First-principles data

Within PBE+D3(BJ), a sheet of BiSbTe₃ (space group P2/m) (thickness of 2 layers) is found to have a mean electron effective mass of 0.09 electron masses.